Computed values

Li3Lu2ScPt3Si3 in #44
functional: PET-OMAD-S (machine-learned potential)
polycrystalline shear modulus in the Voigt-Reuss-Hill approximation: 37.16 GPa
polycrystalline Young's modulus (Hill): 101.2 GPa
Poisson's ratio (Voigt–Reuss–Hill average): 0.362
polycrystalline longitudinal elastic wave velocity vl: 4.199 km/s
polycrystalline transverse sound velocity: 1.951 km/s
elastic Debye temperature θD: 263.0 K

MgZn2O3 in #156
functional: PBEsol
polycrystalline shear modulus in the Voigt-Reuss-Hill approximation: 42.16 GPa
polycrystalline Young's modulus (Hill): 114.7 GPa
C11: 216.3 GPa
C12: 108.8 GPa
C13: 89.82 GPa

SnZnSeTe in #6
functional: r2SCAN
polycrystalline shear modulus in the Voigt-Reuss-Hill approximation: 12.84 GPa
polycrystalline Young's modulus (Hill): 31.46 GPa
Poisson's ratio (Voigt–Reuss–Hill average): 0.225
polycrystalline longitudinal elastic wave velocity vl: 2.624 km/s
polycrystalline transverse sound velocity: 1.563 km/s

Na2SnF6 (sodium hexafluorostannate) in #162
functional: PET-MAD-S 1.6 (machine-learned potential)
polycrystalline shear modulus in the Voigt-Reuss-Hill approximation: 25.03 GPa
polycrystalline Young's modulus (Hill): 64.24 GPa
C11: 71.10 GPa
C12: 30.13 GPa
C13: 41.90 GPa
C33: 78.77 GPa

Ti5Co in #123
functional: PET-OMat-S (machine-learned potential)
polycrystalline shear modulus in the Voigt-Reuss-Hill approximation: 44.79 GPa
polycrystalline Young's modulus (Hill): 119.1 GPa
C11: 185.7 GPa
C12: 76.42 GPa
C13: 91.37 GPa
C33: 156.2 GPa

ScZrSi2P2 in #99
functional: PET-MAD-S 1.6 (machine-learned potential)
polycrystalline shear modulus in the Voigt-Reuss-Hill approximation: 48.12 GPa
polycrystalline Young's modulus (Hill): 125.3 GPa
C11: 227.5 GPa
C12: 70.92 GPa
C13: 64.24 GPa
C33: 132.4 GPa

SrCu2GeS3Se in P1
functional: PET-OMat-S+D3(BJ) (machine-learned potential)
polycrystalline shear modulus in the Voigt-Reuss-Hill approximation: 19.49 GPa
polycrystalline Young's modulus (Hill): 51.12 GPa
highest phonon frequency at q = 0 for the cell used in the calculation: 395.2 cm-1
Poisson's ratio (Voigt–Reuss–Hill average): 0.311
polycrystalline longitudinal elastic wave velocity vl: 3.930 km/s
polycrystalline transverse sound velocity: 2.057 km/s

Sc2NiAl8 in #123
functional: MACE-MPA-0 (machine-learned potential)
polycrystalline shear modulus in the Voigt-Reuss-Hill approximation: 67.19 GPa
polycrystalline Young's modulus (Hill): 165.4 GPa
C11: 183.9 GPa
C12: 53.94 GPa
C13: 65.48 GPa
C33: 185.2 GPa

Ga2Al2Te3S3 in Cm
functional: rVV10
polycrystalline shear modulus in the Voigt-Reuss-Hill approximation: 16.21 GPa
polycrystalline Young's modulus (Hill): 41.88 GPa
highest phonon frequency at q = 0 for the cell used in the calculation: 346.9 cm-1
mixing energy relative to GaAlS3 and GaAlTe3 in the Cmc21 structure: 43.87 meV atom⁻¹
Poisson's ratio (Voigt–Reuss–Hill average): 0.292

Ta3VWCr in #44
functional: SevenNet-0 (machine-learned potential)
polycrystalline shear modulus in the Voigt-Reuss-Hill approximation: 29.74 GPa
polycrystalline Young's modulus (Hill): 85.20 GPa
highest phonon frequency at q = 0 for the cell used in the calculation: 189.2 cm-1
mixing energy relative to Ta4WCr and V4WCr in the P4/mmm structure: 49.63 meV atom⁻¹
Poisson's ratio (Voigt–Reuss–Hill average): 0.432
polycrystalline longitudinal elastic wave velocity vl: 4.180 km/s

Pb3ZnSSe3 in #38
functional: PBEsol
polycrystalline shear modulus in the Voigt-Reuss-Hill approximation: 17.37 GPa
polycrystalline Young's modulus (Hill): 45.69 GPa
highest phonon frequency at q = 0 for the cell used in the calculation: 234.3 cm-1
Poisson's ratio (Voigt–Reuss–Hill average): 0.316
polycrystalline longitudinal elastic wave velocity vl: 2.948 km/s
polycrystalline transverse sound velocity: 1.530 km/s

ZrAlSb2 in Amm2
functional: PET-OMat-S (machine-learned potential)
polycrystalline shear modulus in the Voigt-Reuss-Hill approximation: 36.66 GPa
polycrystalline Young's modulus (Hill): 94.73 GPa
Poisson's ratio (Voigt–Reuss–Hill average): 0.292
polycrystalline longitudinal elastic wave velocity vl: 4.383 km/s
polycrystalline transverse sound velocity: 2.376 km/s
elastic Debye temperature θD: 277.1 K

CdSO4 (cadmium sulphate) in #63
functional: PET-OMAD-S (machine-learned potential)
polycrystalline shear modulus in the Voigt-Reuss-Hill approximation: 27.33 GPa
polycrystalline Young's modulus (Hill): 71.00 GPa
Poisson's ratio (Voigt–Reuss–Hill average): 0.299
polycrystalline longitudinal elastic wave velocity vl: 4.678 km/s
polycrystalline transverse sound velocity: 2.504 km/s
elastic Debye temperature θD: 352.0 K

MgHfF6 in #225
functional: PBEsol
polycrystalline shear modulus in the Voigt-Reuss-Hill approximation: 38.27 GPa
polycrystalline Young's modulus (Hill): 98.80 GPa
C11: 192.8 GPa
C12: 21.59 GPa
C44: 20.80 GPa

Zr4BiAs3Se4 in #8
functional: PET-OMAD-S (machine-learned potential)
polycrystalline shear modulus in the Voigt-Reuss-Hill approximation: 48.58 GPa
polycrystalline Young's modulus (Hill): 122.0 GPa
highest phonon frequency at q = 0 for the cell used in the calculation: 249.3 cm-1
mixing energy relative to ZrAsSe and ZrBiSe in the Immm structure: 3.596 meV atom⁻¹
Poisson's ratio (Voigt–Reuss–Hill average): 0.255
polycrystalline longitudinal elastic wave velocity vl: 4.491 km/s

KTlGeCl6 in #216
functional: LDA+SOC
polycrystalline shear modulus in the Voigt-Reuss-Hill approximation: 12.91 GPa
polycrystalline Young's modulus (Hill): 33.25 GPa
C11: 37.00 GPa
C12: 20.60 GPa
C44: 17.50 GPa

Bi3InSe3Te3 in R3m
functional: PET-MAD-S 1.6+D3(BJ) (machine-learned potential)
polycrystalline shear modulus in the Voigt-Reuss-Hill approximation: 7.94 GPa
polycrystalline Young's modulus (Hill): 22.13 GPa
C11: 57.38 GPa
C12: 40.50 GPa
C13: 22.54 GPa
C33: 40.58 GPa

Ru2CuZn in P4mm
functional: PET-MAD-S 1.6 (machine-learned potential)
polycrystalline shear modulus in the Voigt-Reuss-Hill approximation: 81.02 GPa
polycrystalline Young's modulus (Hill): 211.5 GPa
C11: 326.8 GPa
C12: 80.72 GPa
C13: 161.9 GPa
C33: 188.1 GPa

Y2ZnPd3 in #166
functional: PET-OMat-S (machine-learned potential)
polycrystalline shear modulus in the Voigt-Reuss-Hill approximation: 34.39 GPa
polycrystalline Young's modulus (Hill): 92.49 GPa
C11: 162.2 GPa
C12: 58.10 GPa
C13: 71.17 GPa
C33: 168.8 GPa

Rb2YScSe2S2 in P2/m
functional: SevenNet-0 (machine-learned potential)
polycrystalline shear modulus in the Voigt-Reuss-Hill approximation: 21.85 GPa
polycrystalline Young's modulus (Hill): 55.52 GPa
highest phonon frequency at q = 0 for the cell used in the calculation: 242.7 cm-1
mixing energy relative to Rb2YScSe4 and Rb2YScS4 in the P2/m structure: 5.298 meV atom⁻¹
Poisson's ratio (Voigt–Reuss–Hill average): 0.271
polycrystalline longitudinal elastic wave velocity vl: 4.230 km/s

chalcopyrite AuInTe2
functional: PBEsol
polycrystalline shear modulus in the Voigt-Reuss-Hill approximation: 15.93 GPa
polycrystalline Young's modulus (Hill): 43.23 GPa
C11: 63.02 GPa
C12: 43.98 GPa
C13: 44.16 GPa
C33: 62.59 GPa

K2VMnF6 in #225
functional: SevenNet-0 (machine-learned potential)
polycrystalline shear modulus in the Voigt-Reuss-Hill approximation: 24.80 GPa
polycrystalline Young's modulus (Hill): 64.81 GPa
C11: 98.72 GPa
C12: 34.45 GPa
C44: 20.84 GPa
Poisson's ratio (Voigt–Reuss–Hill average): 0.307

MgS (magnesium sulphide) in #186, P63mc starting geometry
functional: r2SCAN
polycrystalline shear modulus in the Voigt-Reuss-Hill approximation: 21.37 GPa
polycrystalline Young's modulus (Hill): 57.40 GPa
ΔE relative to P42/mnm: -22.50 meV atom⁻¹
Poisson's ratio (Voigt–Reuss–Hill average): 0.343
polycrystalline longitudinal elastic wave velocity vl: 6.572 km/s

La2LuAlO6 in #148
functional: PET-OMat-S (machine-learned potential)
polycrystalline shear modulus in the Voigt-Reuss-Hill approximation: 64.66 GPa
polycrystalline Young's modulus (Hill): 170.3 GPa
C11: 271.0 GPa
C12: 114.5 GPa
C13: 91.90 GPa
C33: 256.7 GPa